First-principles data

crystal  theory  shortest interatomic distance across the interface [Å]  interface dipole Δ [eV]
Bi<sub>2</sub>Se<sub>3</sub> (0001) with a TaO<sub>2</sub> (110) overlayer  r²SCAN+rVV10  2.56  -1.11